First-principles data

Task: estimate the optB88-vdW on rev-vdW-DF2 geometries result for an ordered monolayer of the phosphonic acid C11H25O3P (R-PO(OH)2 → RPO3H* + H*, R = undecyl, H* on a surface anion) on HfO2(-111) (monoclinic, clean surface) (4.58 molecules per nm², 2 per cell) (remark: this kind of calculation missed its lab check; such changes were mostly too negative; a proton has passed between the heads, so the equation gives their average form).
Answer: ΔWF upon coating (vacuum-level offset, band bending not included) -1.32 eV

Q: What does harmonic transition-state theory on RPBE//rev-vdW-DF2 give for CCN* → C2* + N* on the Al-terminated RuAl(100) surface (remark: a much lower path may exist)?
A: The decadic logarithm of the forward rate coefficient in s⁻¹ at 200 °C is -14.3, the decadic logarithm of the forward rate coefficient in s⁻¹ at 300 °C is -9.6, the decadic logarithm of the forward rate coefficient in s⁻¹ at 400 °C is -6.2 and the lg(k_rev/s⁻¹) at 300 °C, site-normalised, unit coverages is -5.4.

Q: What does LDA give for antipolar orthorhombic HfO2 (space group Pbca) with substitutional yttrium at 6.25% of cation sites, charge-compensating vacancies at 1.56% of O sites and uncompensated vacancies at another 1.56% of O sites (stress-free, one quasi-random Hf30Y2O62 cell) (remark: not checked against measurements)?
A: The shortest edge length of the pseudo-cubic unit cell is 4.978 angstrom, the pseudocubic lattice parameter bpc, with apc ≤ bpc ≤ cpc is 5.011 angstrom and the longest pseudocubic lattice parameter is 5.190 angstrom.

Q: What does rev-vdW-DF2 give for CH3(ads) → CH2(ads) + H(ads) on the Rh(211) surface (remark: this method missed its lab check)?
A: The activation barrier relative to the adsorbed reactant is 0.40 eV.

Q: What does r2SCAN give for a Zn atom (bonded to 4 O; 3.84 Å from the defect) at an O vacancy holding two H (charge 0; as two H on metals; the missing O was bonded to 1 Ga and 2 Zn; nearest metals Zn at 1.8 Å, Zn at 1.9 Å, Ga at 2.4 Å, Zn at 3.3 Å and Ga at 3.3 Å) in amorphous InGaZnO_x (In/Ga/Zn molar ratio 1/1/4) (remark: not checked against measurements; a learned potential made the glass; with the core hole its sign may differ)?
A: The initial-state Zn 1s core-level binding energy shift relative to the Zn average in the defect-free film is 0.26 eV and the ΔEB(Zn 1s, initial state) with respect to the same site in the defect-free cell is -0.06 eV.

Q: What does r2SCAN give for the point defect Sc_Si in 4H-SiC (on the quasi-cubic site of Si, net spin 1 μB at charge 0 and 0 μB at charge -1) (remark: such energies were too low in their lab check)?
A: The vertical photoluminescence energy for electron capture at charge 0 is 2.07 eV, the vertical defect-to-conduction-band transition energy, initial charge -1 is 2.54 eV, the vertical photoluminescence energy for hole capture at charge -1 is 0.06 eV and the E_abs for hole photoemission to the valence band from q = 0 (vertical) is 0.53 eV.

Task: estimate the DD-r2SCAN result for the point defect Na_i in low quartz (SiO2) (net spin 1 μB at charge 0 and 0 μB at charge -1, in a metastable form at charge -1) (remark: one charge is never the lowest (negative U)).
Answer: ΔQ in the one-dimensional configuration coordinate diagram (0/-1) 7.14 amu^½ Å and largest atomic displacement between the 0 and -1 charge states 1.07 angstrom

Q: What does scalar-relativistic CCSD(T) give for an isolated pair of neutral Ba and Ta atoms (lowest electronic state found, classical scattering by the repulsive part of the potential, by centre-of-mass energy) (remark: not checked against measurements; less sure, as one determinant describes the pair poorly)?
A: The cross section for momentum transfer at an energy of 100 eV is 5.87 Å², the cross section for momentum transfer at an energy of 300 eV is 3.79 Å² and the cross section for momentum transfer at an energy of 1000 eV is 2.16 Å².

Q: What does RPBE ΔSCF on r2SCAN+rVV10 geometries give for a C atom (in CH3O3S; bonded to 3 H and S) of reacted MeSO3H (split into CH3O3S (on Mo) and H (on O)) on Mo(110)-(2×1) with 0.5 ML of O in threefold hollow sites (coverage 0.89 per nm²) (remark: not checked against measurements; other products may be lower; the hole is probably overscreened in this small cell)?
A: The core-level C 1s binding-energy shift (relative to C bonded to 3 H and S in gaseous MeSO3H, after adding the adsorbate-free surface's work function) is -0.92 eV.

Task: estimate the r2SCAN+rVV10//rev-vdW-DF2 result for NH3 adsorbed on Si-terminated TiSi(210) (axes b < c < a) (remark: the same calculation in rev-vdW-DF2 missed its lab check).
Answer: surface binding energy of the adsorbate, Eb (negative if bound) -1.30 eV

Task: estimate the r2SCAN result for the point defect Cl_i in Ir (Fm-3m) (most stable site, Cl next to 4 Ir, Cl taken from HCl with release of H2) (remark: not checked against measurements; the small cell strains the interstitial, raising its energy).
Answer: heat of solution without zero-point correction 9.24 eV and dissolution energy including zero-point vibrational energy 9.28 eV

Task: estimate the r2SCAN result for interstitial H at the Σ5 (310)[001] symmetric tilt grain boundary in θ-CuAl2 (most stable site, one solute atom per 0.91 nm²).
Answer: distance from the H solute to the nearest Al atom 1.71 angstrom, H solute charge from Bader analysis -0.90 e and Voronoi volume of the H solute 12.0 Å³

Q: What does r2SCAN on r2SCAN+rVV10 geometries give for the reaction Si-N + NH3 → Si-NH2 + H-N of one molecule with one Si-N bond in Si-rich a-SiN:H with 13 at.% H (Si52N56H16 model) (at one 1.75 Å bond picked for a low transition state, with the attacked Si bonded to 3 N and 1 Si, and the leaving N to 1 H and 2 Si at angles of 109° and 123° to the bond) (remark: the same calculation in r2SCAN+rVV10 missed its lab check on reaction energies; the glass is a bond-switching model; the attacked bond doesn't fully break)?
A: The ΔE_rxn (vs. free molecule + empty glass, negative = favourable) is -0.17 eV.

Task: estimate the HSE06-D3(BJ)//r2SCAN+rVV10 result for the reaction O-H* + HfCl4 → O-HfCl3* + HCl at a full inhibitor layer of acetic acid (bound by AcOH + OH* → C2H3O2* + H2O; 5.6 per nm²), less one molecule per cell, on Cu2O(100) with 5.6 bridging OH/nm² (model of native copper oxide) (1.43 nm² cell) (remark: not checked against measurements; an unconfirmed saddle).
Answer: ETS relative to the separated reactants -0.35 eV, activation energy Ea referenced to the adsorbed state 1.36 eV and ΔETS = ETS(with inhibitor) − ETS(without inhibitor), best site on each surface 0.57 eV

Q: What does HSE06 give for the point defect O_i in alpha-Al2O3 (in its lowest form at each charge) (remark: the supercell may bias an open shell's anisotropy; not checked against measurements)?
A: The defect level E(+1/0) − Ev, hydrostatic strain with ΔV/V₀ = -1.5% is 1.164 eV, the defect level E(+1/0) − Ev, hydrostatic strain with ΔV/V₀ = +1.5% is 1.278 eV, the Fermi level above EV at which the stable charge state changes between +1 and 0, with +2% biaxial strain in the (001) plane is 1.114 eV, the ε(+1/0) − E_VBM for the lowest-energy orientation under [100] uniaxial stress at -1% strain is 1.183 eV and the ε(+1/0) − E_VBM for the lowest-energy orientation under [100] uniaxial stress at +1% strain is 1.229 eV.

Q: What does rev-vdW-DF2 give for Ta in place of one Pd atom in the top plane of the Pd(111) surface?
A: The Δz of Ta from the topmost clean-surface atoms (positive outward) is -0.22 angstrom, the Ta off-centering distance is 0.22 angstrom, the shortest Ta–Pd distance is 2.57 angstrom, the net Bader charge of Ta is 1.48 e and the largest host-lattice atomic displacement u_max is 0.08 angstrom.

Q: What does DLPNO-CCSD(T)/CBS//B3LYP-D4 plus ωB97M-V/SMD solvation give for the formation of Si(OH)(OSiH3)2(OP(O)(OH)2) and H2O from H3PO4 and Si(OH)2(OSiH3)2 in water (undissociated molecules at 1 mol/L in pure water, no explicit solvent) (remark: checked against only a few measurements)?
A: The reaction free energy at 25 °C is 3.9 kJ mol⁻¹.

Q: What does HSE06 on r2SCAN+rVV10 geometries give for antipolar orthorhombic (Pbca) HfO2 with Al on 6.25% of the cation sites and compensating vacancies on 1.56% of the O sites, with the dopants filling adjacent cation planes in turn, normal to the polar phase's b axis (stress-free, Hf30Al2O63 cell) (remark: not checked against measurements)?
A: The calculated energy gap (counting any defect levels) is 5.39 eV.

Task: estimate the DD-PBE0 on r2SCAN+rVV10 geometries result for TiO2 in the rutile structure with La on 2 of the Ti sites and Li on 2 of the interstitial sites in 8 formula units (lowest arrangement found, stress-free, space group Ima2) (remark: not checked against measurements).
Answer: calculated energy gap 4.51 eV

Q: What does PBEsol give for wurtzite Al0.75Sc0.25N co-doped with Ca (2.08% of cation sites) and Zr (2.08% of cation sites) (stress-free, one quasi-random Al34Sc12ZrCaN48 cell) (remark: the same calculation in r2SCAN+rVV10 missed its lab check)?
A: The high-frequency dielectric constant perpendicular to the c axis is 5.33 and the εzz^∞ (z ∥ c) is 5.59.

Task: estimate the rev-vdW-DF2 result for the transition state for O diffusion into Ru(0001) (1.7 O atoms/nm², between its most stable site up to 2.15 Å deep and that 2.15 to 4.3 Å deep).
Answer: Δz of O from the topmost clean-surface atoms (positive outward) -2.00 angstrom, shortest O–Ru distance 1.85 angstrom and net Bader charge of O -0.92 e

Q: What does HSE06 on r2SCAN geometries give for an O atom (bonded to 2 In, 1 Ga and 1 Zn; 3.04 Å from the defect) at interstitial H (charge +1; as a hydroxyl; nearest metals Zn at 2.2 Å, In at 2.5 Å, In at 2.6 Å, In at 2.7 Å and In at 2.9 Å) in amorphous InGaZnO_x (In/Ga/Zn molar ratio 10/1/1) (remark: such values missed their lab check; a learned potential made the glass)?
A: The ¹⁷O NMR quadrupolar coupling parameter C_Q is -2.56 MHz.

Task: estimate the r2SCAN result for an H atom (neighbours Zn at 1.68 Å (which has 3 O), In at 1.98 Å (6 O); nearest O at 2.41 and 2.74 Å) at an O vacancy holding one H (charge 0; as H on metal; the missing O was bonded to 2 In, 1 Ga and 1 Zn; nearest metals In at 1.9 Å, In at 2.1 Å, Zn at 2.2 Å, Ga at 3.3 Å and Ga at 3.4 Å) in amorphous InGaZnO4 (remark: not checked against measurements; a learned potential made the glass; it may ionize in a larger cell; this form is never the stable one in HSE06).
Answer: ¹H isotropic hyperfine coupling constant 15 MHz, weakest principal hyperfine coupling to the hydrogen-1 nucleus 14.4 MHz, ¹H hyperfine interaction along the principal axis of second-strongest coupling 14.4 MHz and ¹H A-tensor principal value (largest by absolute value) 16.1 MHz

Q: What does PBE0-D3(BJ)//ωB97X-D3(BJ) give for the gas-phase dissociative electron attachment e⁻ + Ti(NHMe)(OMe)3 → Ti(OMe)3 + NHMe⁻ (remark: not checked against measurements)?
A: The reaction threshold energy from thermochemistry at 0 K is 2.79 eV.

Q: What does HSE06 give for vacant O site in amorphous Ga–Zn oxide (Ga:Zn = 5:1) (174-atom sample no. 7) (remark: a learned potential made the glass; not checked against measurements; the RPA puts such levels lower in energy)?
A: The EC − ε(+2/0) with each charge state at its lowest-energy site is 0.37 eV.

Q: What does HSE06 on r2SCAN geometries give for InGaZnO4 (R3m) with W on 11.1% of the In sites (1.4×10²¹ cm⁻³) (crystal with Ga and Zn in separate layers, periodic array of neutral dopants, at the undoped r2SCAN lattice, site symmetry m, no spin-orbit coupling) (remark: not checked against measurements; dopant states pin the Fermi level, so the carrier count is an estimate)?
A: The conduction band velocity renormalization v/v_undoped at the nominal Fermi level for one electron per dopant (corrected for Brillouin-zone folding) is 0.97, the Bloch character of the unfolded conduction band at the filling level for one electron per dopant atom is 94 %, the fraction of conduction-band weight on tungsten at the level one electron per dopant would fill to is 3.4 % and the host CB weight on the substitution site before doping (at EF for one electron per dopant) is 2.9 %.

Task: estimate the TASK on r2SCAN geometries result for As-site-doped InAs (F-43m) with 6.6×10²⁰ Ge atoms per cm³ (3.7% of that sublattice) (periodic array of neutral dopants, at the undoped r2SCAN+rVV10 lattice, no spin-orbit coupling) (remark: the same calculation in HSE06 missed its lab check).
Answer: optical band gap widening of the undoped host with the same number of holes in the rigid-band model 0.403 eV, conductivity effective mass of the undoped host with the same number of holes in the rigid-band model 0.464 m_e and unscreened plasma frequency ħω_p (rigid-band model of the undoped host, same hole density) 1.40 eV

Q: What does PBEsol ΔSCF on r2SCAN geometries give for a Mo atom (bonded to 10 Mo at 2.59 to 3.26 Å and 2 Hf at 2.96 to 3.55 Å; in the electrode's outer plane) in a stack of monoclinic HfO2(010) between Mo(110) electrodes (remark: atoms' shifts narrowly missed their lab check; one small model of the interface)?
A: The Mo 3d5/2 BE (vs. EF, calibrated to one measured line) is 227.85 eV, the shift in Mo 3d binding energy from its average over the electrode's interior molybdenum atoms is -0.34 eV, the initial-state contribution to the Mo 3d core-level shift relative to the mean line inside the electrode is -0.27 eV and the final-state effect on the molybdenum 3d binding energy relative to the average inside the electrode is -0.07 eV.

Task: estimate the HSE06 on r2SCAN+rVV10 geometries result for wz-Al0.83Sc0.17N with a cation-site In concentration of 8.33% (stress-free, one quasi-random Al36Sc8In4N48 cell, uniform polarization reversal through the layered hexagonal structure).
Answer: calculated energy gap (at the transition state) 3.54 eV

Q: What does HISS give for H interstitial near the Ge(001) interface with GeO2 (4.2 Å into the Ge from interface 1, bonded to 2 Ge at charge +1, bonded to 1 Ge at charge -1, Fermi level at the VBM of Ge, against H2 molecules) (remark: one site in one model; not checked against measurements)?
A: The formation energy for a defect charge of +1 is 1.04 eV and the formation energy for a defect charge of 0 is 1.62 eV.

Q: What does r2SCAN+rVV10 give for one N2 molecule in amorphous hydrogenated silicon carbide (a-SiC:H) containing 42 at.% hydrogen (Si40C44H60 model) (at one cell's bottleneck, in a ring of 9 Si and 9 C atoms, centred 1.51 Å from the nearest atom of the undisturbed glass, closest contact N to H 1.86 Å) (remark: the glass is a bond-switching model; the top is approximate, as no saddle converged)?
A: The hop length is 6.0 angstrom, the maximum displacement of any glass atom between the initial and final states of the hop is 2.3 angstrom, the barrier height of that single hop above the higher of its two minima, at coarser numerical settings is 1.31 eV and the single-hop migration barrier from the deeper site (coarser settings) is 2.29 eV.

Task: estimate the PBE0-D3(BJ)/SMD//B3LYP-D4 with 12 explicit outer waters result for the conversion of aqueous [Fe(H2O)6]²⁺ to [Fe(C2H4NO2)(H2O)4]⁺ with uptake of one C2H4NO2⁻ and loss of 2 H2O (ligand, in any protonation state: glycinate) (remark: the same calculation in ωB97M-V/SMD missed its lab check; the method's mean absolute error on like measurements is 2.2 log units).
Answer: lg K for complex formation at 25 °C 5.8